First-principles data

Compound; Symmetry; System; Theory; Result
As2 Fe4 Y1; P42/mnm; Ge on the As site, 1 in 8; DFT-r2SCAN; ΔE_sub 0.57 eV
Mg6ZnGa; Fmmm; Au substituting for Mg (next to 2 Ga, 8 Mg and 2 Zn), 1 in 24; DFT-r2SCAN; density of electronic states g(E) within roughly 0.4 eV on either side of the Fermi level 0.364 states/eV per atom
Ca1 Ge2 In2; P-3m1; Na on the Ca site, 1 in 6; DFT-HSE06; ΔE_sub 1.41 eV
Mg1 Na2 Se4 Sn1; I-4; (100) surface, 6.9 Å film; HISS; VBM depth below vacuum 6.68 eV
H6 Os1 Sr2; Fm-3m; (110) surface, 8.0 Å film; DFT-HSE06; E_surf 0.77 J/m^2
Cd1 K2 N12; C2/m; neutral missing N atom (site 4 of 6), 45-atom cell; DD-r2SCANH; "theoretical HOMO-LUMO gap 3.327 eV; net magnetic moment of the simulation cell (spin only) 1 Bohr magnetons; max. atomic spin moment m_s 0.246 Bohr magnetons"
SrCuMnSe3; P21/m; (010) surface, 7.8 Å film; DFT-HSE06; theoretical band gap E_g 0.00 eV
Ga2 Ni5 Pt2; C2/m; -; MACE-MPA-0 (machine-learned potential); average volume per atom 12.6 A^3/atom
Se2 V1; P63/mmc; neutral missing vanadium atom (site 1 of 2), 36-atom cell, V-rich; r2SCAN+D3(BJ); defect formation energy 4.46 eV
Pd2 Te1; I4/mmm; (001) surface, 16.5 Å film; PET-MAD-S 1.6 (machine-learned potential); E_surf 1.04 J/m^2
Cs1 Se4 Tl1 Y2; P-6m2; (11-20) surface, 8.3 Å film; DFT-r2SCAN; E_surf 0.53 J/m^2
ordered Cd0.8Hg0.2S0.2Se0.8; Imm2; -; DFT-r2SCAN; average volume per atom 28.3 A^3/atom
O4 Rb2 U1; I4/mmm; (100) surface, 8.7 Å film; DFT-r2SCAN; theoretical lowest direct bandgap 1.597 eV
P1 Pd4; I41/a; (001) surface, 5.6 Å film; DFT-HSE06; WF 4.64 eV
ordered Hf1.5Zr2.5InBi; Imm2; -; DFT-PBEsol; theoretical band gap E_g 0.00 eV
Ir1 Ni1 Si1; P4/nmm; -; DFT-r2SCAN; "a 3.512 Å; lattice parameter c 5.980 Å"